- cobalt-doped HfO₂ in the polar Pca2_1 phase, Co on 3.12% of cation sites with compensating V_O on 1.56% of O sites, σ = 0, Hf₃₁CoO₆₃ SQS (one configuration), homogeneous P reversal through P4_2/nmc: r2SCAN (remark: the same calculation in r2SCAN+rVV10 missed its lab check; real films switch at far lower fields) theoretical intrinsic coercivity from the steepest slope of the polarization-reversal path, forward 16.5 MV/cm, theoretical intrinsic coercivity from the steepest slope of the polarization-reversal path, backward 14.2 MV/cm
- 4H-silicon carbide, C antisite on the Si site adjacent to Al substituting for Si, 4H, q = -1, C1 defect symmetry: PBEsol at r2SCAN's lattice interatomic distance d_C–C from the defect C, averaged over 3 adjacent C atoms 1.645 Å